First-principles data

KNaCa₂(CO₃)₂F₂ (P-3m1) by r2SCAN → density 2.69 g/cm³, energy above competing phases 128 meV/atom, cohesive energy 5.34 eV/atom